{"formula": "Bi2Hf46O94(O2)", "sg": "No. 44", "xc": "r2SCAN meta-GGA", "crystal density [g/cm3]": 10.41, "energy relative to competing phases [meV per atom]": 64, "cohesive energy (E_coh) [eV per atom]": 7.58}
{"formula": "Sr4O3(O2)", "sg": "P4/mmm", "case": "(001) surface", "xc": "r2SCAN meta-GGA", "γ_surf [J/m²]": 0.35}
{"formula": "Ta4Ge2C3", "sg": "No. 164", "xc": "a learned potential, on a structure that the potential relaxed and DFT didn't", "MLIP-relaxed volume (no DFT relaxation) [A^3/atom]": 13.12, "MLIP formation energy (MLIP-relaxed structure, no DFT relaxation) [eV per atom]": -0.545, "machine-learned force field energy above the hull of competing phases (MLFF-optimised geometry, not optimised by DFT) [meV per atom]": 45}
{"formula": "CsBa3I6", "sg": "No. 11", "xc": "HSE06 hybrid DFT", "calculated direct band gap [eV]": 0.57}
{"formula": "Ca15Sc(BO3)(SeO3)15", "sg": "No. 1", "xc": "r²SCANh", "crystal density [g/cm3]": 3.91, "energy relative to competing phases [meV per atom]": 19}
{"formula": "Mg2NiW2TeO12", "sg": "P2/c", "xc": "HSE06 hybrid DFT", "cell volume per atom [A^3/atom]": 10.9}
{"formula": "CsCa3SiAs", "sg": "No. 129", "xc": "r2SCAN meta-GGA", "calculated direct band gap [eV]": 1.34}
{"formula": "GaO", "sg": "Pbca", "xc": "r2SCAN meta-GGA", "crystal density [g/cm3]": 4.97, "energy relative to competing phases [meV per atom]": -30, "cohesive energy (E_coh) [eV per atom]": 4.61}
{"formula": "KNaSb2S4", "sg": "No. 5", "xc": "r²SCAN+rVV10", "cell volume per atom [A^3/atom]": 26.3}
{"formula": "K2Br", "sg": "No. 194", "xc": "r²SCAN+rVV10", "cell volume per atom [A^3/atom]": 47.8}
{"formula": "YBiAsCl3", "sg": "No. 147", "xc": "HSE06 hybrid DFT", "calculated electronic band gap [eV]": 1.48}
{"formula": "CuBe2AlTe4", "sg": "I-4", "xc": "r²SCAN+rVV10", "cell volume per atom [A^3/atom]": 24.7}
{"formula": "Ag2Te2Se", "sg": "No. 166", "xc": "r²SCAN+rVV10", "incompressibility [GPa]": 60}
{"formula": "In2Se3", "sg": "No. 160", "xc": "r2SCAN meta-GGA", "crystal density [g/cm3]": 5.44, "energy relative to competing phases [meV per atom]": -20, "cohesive energy (E_coh) [eV per atom]": 3.16, "expt.": "In2Se3 (orthorhombic): density = 5.67 g/cm³; In2Se3 (phase not stated): cohesive energy = 3.05 eV per atom (heats of formation)"}
{"formula": "LiCu3AlSbO6", "sg": "No. 5", "case": "(100) facet", "xc": "r2SCAN meta-GGA", "IP [eV]": 4.89}
{"formula": "Cs4TeO5", "sg": "No. 79", "xc": "r2SCAN meta-GGA", "crystal density [g/cm3]": 5.15, "cohesive energy (E_coh) [eV per atom]": 3.46}
{"formula": "V4GaC3", "sg": "P63/mmc", "case": "neutral C vacancy", "xc": "r2SCAN meta-GGA", "ΔM_tot per vacancy [μ_B]": 0.00}
{"formula": "Pd6Te", "sg": "R-3m", "xc": "r2SCAN meta-GGA", "cell volume per atom [A^3/atom]": 15.9}
{"formula": "AgNiO2", "sg": "P1", "xc": "r²SCAN, with faces that a learned potential relaxed and DFT didn't", "E_form of a 5 nm particle from MLFF-relaxed slabs not re-relaxed in DFT [eV per atom]": -0.642}
{"formula": "CsZr2OTe2", "sg": "No. 123", "xc": "r²SCAN+rVV10", "crystal density [g/cm3]": 5.82, "energy relative to competing phases [meV per atom]": 25, "cohesive energy (E_coh) [eV per atom]": 5.22, "electronic DOS g(EF) [per eV per atom]": 0.24}
{"formula": "Ta2WTe", "sg": "No. 129", "case": "(001) facet", "xc": "r²SCAN+rVV10", "WF [eV]": 3.98}
{"formula": "Ba6Mg2MnHfMo2O18", "sg": "Immm", "xc": "r²SCAN+U", "calculated electronic band gap [eV]": 1.75}
{"formula": "Ag3ScI6", "sg": "No. 157", "xc": "r2SCAN meta-GGA", "cell volume per atom [A^3/atom]": 37.9}
{"formula": "Na2CaHfTe4", "sg": "No. 10", "xc": "the study of doping limits (r²SCAN, against HSE06's band edges)", "p-type pinning energy relative to the VBM [eV]": 0.15, "CBM energy minus n-type Fermi-level pinning energy [eV]": -0.17}